DFT results

PET-OMAD-S (machine-learned potential) predicts that NiAs-type PtSn (P63/mmc) (at 4 GPa) has a shear modulus (VRH average) of 48.05 GPa, an isotropic Young's modulus in the Voigt–Reuss–Hill (VRH) scheme of 130.8 GPa, an elastic stiffness constant C11 of 195.0 GPa, an elastic stiffness constant C12 of 144.6 GPa, an elastic stiffness constant C13 of 108.3 GPa and an elastic stiffness constant C33 of 309.6 GPa. GFN1-xTB (tight binding) predicts that cubic aluminum phosphide (ε = +2.4% along [001], all other strain components zero) has a total energy per atom referenced to zero strain of 3.835 meV/atom and a σ_uniaxial (tensile > 0) of 2.353 GPa.